DFT results

wurtzite gallium nitride in P6₃mc, point defect Niᵢ, charge +1, spin 1/2, about Cs symmetry, nucleus: Ni with 3 N at 1.92 to 1.98 Å and 6 Ga at 2.31 to 2.46 Å, part of the defect and with the most spin
functional: PBEsol on HSE06 geometries
remark: not checked against measurements
C_Q(⁶¹Ni): -44.3 MHz

surface reaction SiI₂OC(CH₃)(CHC(CH₃)(O))(ads) → acac(ads) + SiI₂(ads) on CoSi₂(111) with Si termination, acac: acetylacetonate
functional: RPBE//rev-vdW-DF2
energy barrier for the surface reaction from the adsorbed initial state: 0.32 eV

p(2×1)-O/Mo(110) (0.5 ML, threefold hollow), surface Mo atom (bonded to O and 10 Mo, and to O of the adsorbate; 1.1 Å below the adsorbate-free surface's top heavy atom; one of 4 alike) beside reacted H2O2 (split into 2 × OH (on Mo)), coverage 0.89 per nm²
functional: PBEsol ΔSCF on r²SCAN+rVV10 geometries
remark: other products may be lower
binding energy E_b of the molybdenum 3d5/2 level with respect to the Fermi energy after calibration to one experimental line: 228.08 eV
binding energy offset of the molybdenum 3d5/2 photoemission peak from the substrate's own peak: 0.19 eV

gaseous GaBr3(PMe3)
functional: PBE0-D3(BJ)
Ga-L bond length (L bound through Br): 2.316 Å
Ga-L bond length (L bound through P): 2.375 Å
IAO charge on the central Ga: 0.41 e
Bader charge of the central Ga atom: 1.35 e

Si₃Ge (space group P-4m2) with 4.17% of the Si atoms replaced by Ga (1.5×10²¹ cm⁻³), ordered alloy, periodic array of neutral dopants, site beside 2 Si and 2 Ge, at the undoped r2SCAN lattice, site symmetry mm2, no spin-orbit coupling
functional: HSE06 on r²SCAN geometries
remark: not checked against measurements; another form is close in energy, and other methods may prefer it
cell volume times rms matrix element of the dopant potential between valence states separated by 0.81 Å⁻¹ and lying 0.34 eV from the band edge: 110 eV Å³

OH* on Ru/Si-terminated RuSi(110) (CsCl-type), 0.97 nm² cell
functional: r²SCAN+rVV10//rev-vdW-DF2
remark: not checked against measurements; at best metastable in rev-vdW-DF2; lies above a mixture of thinner and denser layers in rev-vdW-DF2
mean reaction energy per adsorbate for forming the adlayer from H₂O(g) and H₂(g), at 12.3 nm⁻²: -0.40 eV

cubic boron arsenide, point defect Vac_B, net spin 2 μB at charge -1 and 1 μB at charge -2
functional: r2SCAN
remark: the spin is unsure; such energies were too low in their lab check
vertical emission energy for radiative electron capture at charge state -1: 0.41 eV
E_abs for electron photoemission to the conduction band from q = -2 (vertical): 0.57 eV
E_em for hole capture at q = -2 (vertical, if radiative): 0.81 eV
E_abs for hole photoemission to the valence band from q = -1 (vertical): 0.97 eV

TiSi₂ (titanium disilicide) in Fddd, vacancy-mediated Pt diffusion, on Si's site, paired with a vacancy of Si, axes a < b < c
functional: RPBE on r²SCAN geometries
remark: not checked against measurements; an upper bound; activation energies built on it missed their lab check
energy barrier for migration parallel to [11̄0]: 1.16 eV
upper bound on the 3D migration barrier: 1.24 eV
highest saddle-point energy for solute jumps, relative to the most stable solute–vacancy pair: 0.80 eV

amorphous Ga2O3, Ga atom (bonded to 4 O; 3.52 Å from the defect) at interstitial H (charge +1; as a hydroxyl; nearest metals Ga at 2.4 Å, Ga at 2.5 Å, Ga at 2.6 Å, Ga at 2.6 Å and Ga at 2.7 Å)
functional: r2SCAN
remark: not checked against measurements; a learned potential made the glass; without the cell's charged background, about 0.2 eV higher per unit of positive charge; with the core hole its sign may differ
ΔE_B(Ga 1s, initial state) with respect to the pristine-film Ga average: -0.22 eV
initial-state contribution to the Ga 1s binding energy shift, referenced to the same atom with no defect present: 0.04 eV

one Mg interstitial in phosphorus-doped silica glass with one P per eight Si, mean over cells' lowest sites
functional: PBEsol on r²SCAN geometries
remark: not checked against measurements; the glass is a bond-switching model
(2+/0) thermodynamic transition level above the valence band edge: 2.26 eV

clean W(110), ordered monolayer of the alkyne C20H38 (R-C≡CH → RCC* + ½ H2, R = octadecyl), 4.72 molecules per nm², 1 per cell
functional: rev-vdW-DF2
remark: this kind of calculation missed its lab check; such tilts were far too large
tilt angle of the tails relative to the surface normal: 34 deg

short-circuited SrIrO₃/KNbO₃/SrIrO₃ (001) capacitor with a tetragonal P4mm film and SrO-terminated electrodes, 17 cation planes thick, ending in NbO2, cubic perovskite SrIrO3 strained to fit the film, abrupt single-domain model
functional: PBEsol with a finer k-mesh on r²SCAN+rVV10 geometries
remark: the same calculation in HSE06 missed its lab check; sensitive to the k-mesh; carriers spilled into the film in r2SCAN+rVV10, so barriers and fields reflect a pinned band edge, not the interface
φ_Bn at the interface where P points from the electrode into the film: 0.08 eV
electron barrier height for polarization directed toward the interface: -0.41 eV
Φ_p (P pointing away from the interface): 1.47 eV
Φ_p (P pointing toward the interface): 1.95 eV

SiC in P63mc, triple Shockley stacking fault (5,3) on (0001), 4H polytype, Zhdanov numbers counted towards the Si face
functional: HSE06 on r²SCAN geometries
potential energy offset for electrons across the fault, cation-face side minus anion-face side: -0.260 eV

interstitial H in amorphous In-Ga oxide (In:Ga = 1:1), 180-atom sample no. 7, Fermi level at the conduction band minimum, against ½H2
functional: r2SCAN
remark: a learned potential made the glass; the activation energy is too high, to judge by measurements
sum of the lowest formation energy and the long-range migration barrier, charge +1: 0.15 eV

gaseous AsCl2(OtBu)⁺, doublet, cation of: (tert-butoxy)dichloroarsine
functional: ωB97X-D3(BJ)
remark: the ion is at best metastable
As Hirshfeld charge: 0.61 e
lowest net atomic charge on Cl from Hirshfeld population analysis: 0.08 e
Hirshfeld charge of the most positive chlorine atom: 0.10 e
Hirshfeld charge of the tert-butoxy group: 0.22 e
Hirshfeld spin on As: 0.44
lowest Hirshfeld spin population on a single Cl atom: 0.15

added hydrogen atom in amorphous Ru₅₀Ta₅₀, mean over cells, without zero-point energy
functional: r2SCAN
remark: this method missed its lab check on diffusion barriers; a learned potential made the glass
E_sol (most stable site, per atom, vs. H₂ gas): -0.34 eV

amorphous InGaZnO4 of low density (5.53 g/cm³), O atom (bonded to 4 In; 2.97 Å from the defect) at an O vacancy holding two H (charge +2; as one H on metal and a hydroxyl; the missing O was bonded to 2 In and 2 Zn; nearest metals In at 1.9 Å, In at 2.1 Å, Zn at 2.4 Å, Zn at 3.1 Å and Ga at 3.6 Å)
functional: r2SCAN
remark: not checked against measurements; a learned potential made the glass; without the cell's charged background, about 0.2 eV higher per unit of positive charge; with the core hole its sign may differ
ΔE_B(O 1s, initial state) with respect to the pristine-film O average: 0.14 eV
initial-state contribution to the O 1s binding energy shift, referenced to the same atom with no defect present: 0.57 eV

Ni(acac)2 adsorbed on Ni/Si-terminated NiSi(111) precovered with 2.6 H per nm², 1.54 nm² cell, acac: acetylacetonate
functional: r²SCAN+rVV10//rev-vdW-DF2
remark: the same calculation in rev-vdW-DF2 missed its lab check on clean surfaces; it binds differently on the clean surface
ΔE_ads relative to the clean surface (positive = weaker adsorption): 0.33 eV

(2,4-dimethylpentadienyl)(ethylcyclopentadienyl)ruthenium adsorbed on Si(100)-(2×1), with one Cl on each dimer atom, coverage 0.85 per nm², intact
functional: r²SCAN+rVV10
remark: not checked against measurements; the gap nearly closes, so it's sensitive to the cell and method
E_ads (negative for stable adsorption): -0.64 eV

freestanding (011)-oriented monoclinic HfO₂ (P21/c) thin film with a thickness of 5 cation layers, bare
functional: one-shot HSE06 on r²SCAN+rVV10 orbitals and geometries
remark: this method missed its lab check; the k-mesh can miss a band edge
IP (bulk VBM, higher-vacuum-level side): 7.75 eV
depth of the bulk valence band maximum below the lower of the two surface vacuum levels: 7.16 eV

gas-phase dissociative electron attachment e⁻ + TiCl2(NMe2)2 → TiCl(NMe2)2⁻ + Cl
functional: r²SCAN-D4//ωB97X-D3(BJ)
remark: not checked against measurements; a ground state's spin is unsure
thermochemical threshold at 0 K: 4.27 eV

Sc-Ta co-doped Pbcn ZrO₂ (6.25 cat.% Sc, 6.25 cat.% Ta), stress-free, one quasi-random Zr28Sc2Ta2O64 cell
functional: r²SCAN+rVV10
average Bader charge per Sc atom: 2.14 e
average Bader charge per Zr atom: 2.70 e
average Bader charge per Ta atom: 3.05 e
average Bader charge per O atom: -1.34 e

Ti₆Ge₅ in Ibam, r2SCAN structure, axes c < a < b
functional: r²SCAN with spin–orbit coupling + Boltzmann transport with a constant mean free path
remark: the same calculation in r2SCAN missed its lab check; the mean Hall coefficient's sign depends on the scattering that is assumed; so anisotropic that a polycrystal's value can lie far from the mean
normal Hall coefficient at 295 K (low field along a, negative for n-type conduction): 1.67 ×10⁻¹⁰ m³/C
ordinary R_H (B ∥ b, B → 0, 295 K): 0.133 ×10⁻¹⁰ m³/C
ordinary Hall resistivity per unit field ρ_H/B at 295 K for weak B along c (negative for electron-like conduction): -3.34 ×10⁻¹⁰ m³/C
directional mean of the ordinary Hall coefficient for ω_cτ ≪ 1 at 295 K (R_H < 0 for electrons): -0.512 ×10⁻¹⁰ m³/C

Ta (tantalum) in Im3̄m, in tension along [210], other stresses relaxed
functional: r2SCAN
remark: not checked against measurements
ε_eng at peak tensile stress: 17.5 %

gas-phase reaction Mo(C6H6)(CO)3 → Mo(C6H6)(CO)2 + CO
functional: a collision-limit estimate on ωB97M-V//PBE0-D3(BJ) with Lindemann falloff
remark: not checked against measurements
log10 of the upper limit to the rate constant in s⁻¹ at 300 °C in 100 Pa of N₂: 0.0

gaseous PtF3, name: platinum trifluoride
functional: CCSD(T)//ωB97X-D3(BJ)
remark: not checked against measurements
vertical ionisation energy (VIE): 11.88 eV
EA_vert: 3.62 eV
EA_ad: 3.93 eV
VDE (anion): 4.25 eV

amorphous In-Ga-Zn-O (In:Ga:Zn = 2:1:3), O atom (bonded to 2 In and 1 Ga; 3.84 Å from the defect) at interstitial H (charge -1; as a hydroxyl; nearest metals Zn at 2.5 Å, Zn at 2.5 Å, Zn at 2.6 Å, In at 2.7 Å and In at 2.7 Å)
functional: HSE06 on r²SCAN geometries
remark: such values missed their lab check; a learned potential made the glass; metals trap two of the electrons, and in HSE06 such forms are almost never as stable as charge +1; includes a lasting rearrangement of the glass; the sign means little, as η is near 1
¹⁷O quadrupole coupling constant (C_Q): 4.91 MHz

amorphous InZnO_x (In/Zn = 2/1), 13 O atoms (those within 4 Å of the defect) at an O vacancy (charge 0; the missing O was bonded to 3 In; nearest metals In at 1.4 Å, In at 2.1 Å, In at 2.4 Å, In at 3.3 Å and In at 3.3 Å)
functional: r2SCAN
remark: not checked against measurements; a learned potential made the glass
initial-state ⟨E_B(defect) − E_B(no defect)⟩ for the O 1s level of the same atoms: 0.03 eV

the gas-phase dissociative electron attachment e⁻ + GeMeI3 → GeI3 + CH3⁻
functional: PBE0-D3(BJ)//ωB97X-D3(BJ)
remark: not checked against measurements
thermochemical threshold at 0 K: 2.94 eV

amorphous GaZnO_x (Ga/Zn = 2/1), Ga atom (bonded to 5 O; to 4 O without the defect; 2.21 Å from the defect) at an O vacancy holding one H (charge -1; as H on metal; the missing O was bonded to 2 Ga and 1 Zn; nearest metals Ga at 1.4 Å, Zn at 1.5 Å, Ga at 2.1 Å, Zn at 3.1 Å and Ga at 3.3 Å)
functional: HSE06 on r²SCAN geometries
remark: such values missed their lab check; a learned potential made the glass; metals trap two of the electrons, and in HSE06 such forms are almost never as stable as charge +1
⁷¹Ga quadrupole coupling constant (C_Q): -17.1 MHz

the reaction SiCHCH2* → CH2CH* + Si* on Cu(111)
functional: harmonic transition-state theory on rev-vdW-DF2
remark: this method missed its lab check on barriers; the saddle has no imaginary mode on a rigid slab
log10 k_fwd (s⁻¹) at 200 °C: 2.4
log10 k_fwd (s⁻¹) at 300 °C: 4.0
log10 k_fwd (s⁻¹) at 400 °C: 5.2
log10 of the backward rate constant in site⁻¹ s⁻¹ at 300 °C and unit coverages: 12.3

neutral Pd atom interacting with a neutral Sb atom in vacuum, lowest electronic state found, spin-unrestricted
functional: scalar-relativistic r²SCAN
S² expectation value at an internuclear distance of 2.4 Å: 3.76